PBEsol run on triclinic Ni1 Pd8 Pt3 (P1) finished: mean separation ⟨d⟩ between platinum and its 11 closest neighbors = 2.722 angstrom